First-principles data

compound	case	functional	r(Si-O), bond formed, in the product geometry [Å]
silanol-terminated SiO2(101) in the α-cristobalite structure, αOH = 4.9 OH/nm² (single silanols only)	reaction O-Si(SiCl3)Cl2* + H2O + H2O → O-Si(SiCl3)Cl(OH)* + HCl + H2O (co-reactant's ligand exchange; following O-H* + Si2Cl6 → O-Si(SiCl3)Cl2* + HCl; the grafted Si is bonded to one O of the surface; SiCl3 = trichlorosilyl), surface cell area 1.63 nm²	r²SCAN+rVV10	1.62